Simulation summary

Cu2WSe4 (P-42m, tetragonal) by r2SCAN+rVV10 shifted to the HSE06 gap -> refractive index at 589 nm (E ⊥ c) 3.29, index of refraction for c-polarized light (589 nm) 3.01
Rb2PaO4 (I4/mmm, tetragonal) by r2SCAN -> Pa 6d projected DOS at the Fermi level (states/eV per Pa atom) 0.009, Pa 5f projected DOS at the Fermi level (states/eV per Pa atom) 0.22, O 2p projected DOS at the Fermi level (states/eV per O atom) 0.30
Ni2Rh3Pt8 (P-1, triclinic) by r2SCAN -> abs(m_spin) on Ni (SOC) 1.10 μ_B, abs(m_spin) on Rh (SOC) 0.69 μ_B, abs(m_spin) on Pt (SOC) 0.27 μ_B, net spin magnetic moment including spin–orbit interaction 6.20 μB per formula unit
RbCuInBr6 (P1, triclinic) by r2SCAN+rVV10 -> spacing between the uppermost valence band and the next one of like spin 0.15 eV